DFT results

[SevenNet-l3i5 (machine-learned potential)] Cd1 Ge2 O6 Zn1 in R3: lowest optical phonon at the zone centre (negative if imaginary) = 82.88 cm⁻¹
[DFT-r2SCAN] zirconium titanate in I-4m2, ε_biax = -1% in the (001) plane: lowest optical phonon at the zone centre (negative if imaginary) = -108.3 cm⁻¹, mean electronic relative permittivity = 5.062, long-wavelength refractive index (mean over directions) = 2.250, birefringence (extraordinary less ordinary index) = -0.135; vs experimental value: ZrTiO4 (Pbcn): refractive index = 2.2 (film, at 500 nm)
[DFT-PBE] Fe1 Ru1 Se2 Te2 in P2/m, ε_biax = +1% in the (100) plane (remark: doubtful): lowest optical phonon at the zone centre (negative if imaginary) = 108.1 cm⁻¹
[PET-OMAD-S (machine-learned potential)] MgPb2S3 in Pmn21: lowest optical phonon at the zone centre (negative if imaginary) = 23.35 cm⁻¹
[SevenNet-0 (machine-learned potential)] Ba2CaZr3O9 in P-3m1: lowest optical phonon at the zone centre (negative if imaginary) = -148.1 cm⁻¹
[DFT (LDA)] WC-type molybdenum mononitride in P-6m2, ε_biax = +0.8% in the (0001) plane: lowest optical phonon at the zone centre (negative if imaginary) = 516.1 cm⁻¹
[PET-OMAD-S (machine-learned potential)] MgSnN2 in R3m: lowest optical phonon at the zone centre (negative if imaginary) = 122.5 cm⁻¹
[DFT-PBE] zirconium(IV) silicate in F-43m: lowest optical phonon at the zone centre (negative if imaginary) = 43.25 cm⁻¹
[GFN1-xTB (tight binding)] InGa2As3 in P3m1, +0.8% biaxial strain in the (10-10) plane: lowest optical phonon at the zone centre (negative if imaginary) = 27.57 cm⁻¹
[PET-OMAD-S (machine-learned potential)] GaInPSb in Pmm2, +2% biaxial strain in the (001) plane, other dimensions held: lowest optical phonon at the zone centre (negative if imaginary) = 59.85 cm⁻¹
[PET-OMAD-S (machine-learned potential)] Lu3 P4 Zr1 in Pm-3m: lowest optical phonon at the zone centre (negative if imaginary) = 48.51 cm⁻¹
[PET-OMAD-S (machine-learned potential)] C2 Ge1 Pb3 in P3m1: lowest optical phonon at the zone centre (negative if imaginary) = 30.60 cm⁻¹
[EAM (force field)] hcp Pd in P63/mmc, -2% biaxial strain in the (10-10) plane: lowest optical phonon at the zone centre (negative if imaginary) = 87.83 cm⁻¹
[AM05] Mg2SnSiO6 in Cm: lowest optical phonon at the zone centre (negative if imaginary) = 66.04 cm⁻¹
[DFT-PBEsol] As6 Ga5 In1 in P3m1, -3% strain along [0001], no Poisson relaxation: lowest optical phonon at the zone centre (negative if imaginary) = 31.25 cm⁻¹
[PET-OMat-S+D3(BJ) (machine-learned potential)] Nb2 O10 P1 Ta1 in P-4: lowest optical phonon at the zone centre (negative if imaginary) = 56.80 cm⁻¹